First-principles data

PaO2F (P3m1) was studied in hybrid DFT (HSE06), where its calculated band gap equals 4.79 eV. Within r²SCANh, tetragonal Cu3Al2Te4I (No. 119) is found to have a calculated band gap of 1.73 eV. orthorhombic intermetallic Ba2AuBi (No. 63) was studied in DFT (r2SCAN), where its calculated band gap equals 0.00 eV. CaCuN (P4/nmm) (no spin) was studied in r²SCANh, where its calculated band gap equals 0.62 eV. Cs2La3YCl14 (P21/m) was studied in hybrid DFT (HSE06), where its calculated band gap equals 5.80 eV. Within r²SCAN+U, TiVO4 (Pmc21) is found to have a calculated band gap of 1.17 eV. K4PdP2Br2 (Cmcm) was studied in r²SCAN+rVV10, where its calculated band gap equals 1.31 eV. Within hybrid DFT (HSE06), GaAl3As4 (P-4m2) is found to have a calculated band gap of 2.06 eV. In the lab, Ga0.25Al0.75As (alloy, F-43m) shows a band gap of 2.0 eV (300 K, indirect, Schottky barrier photoresponse).